[HSE06] TaNb2Mo13 in P4/mmm: Nb3Mo13–Ta3Mo13 mixing energy (Pm-3m endmembers as reference) = -0.106 meV per atom